rutile cell of 8 TiO2 formula units with 2 Ti replaced with Y and 1 O atom removed, lowest arrangement found, (110) film at -2% biaxial strain, space group Cm, the ideal rutile cell's axes a ≤ b, single domain at 0 K and fixed strain by DFT-PBEsol (remark: the same calculation in r2SCAN+rVV10 missed its lab check; for one orientation of the dopants; the cell is polar, so this may be a frozen ferroelectric's response; its symmetry isn't settled; undoped rutile TiO2 comes out much too soft) => lower bound on the mean static permittivity 31, static permittivity normal to the film 16.1, static permittivity along a 30.6, static permittivity along b 23.0, lower bound on the static permittivity along c 42.0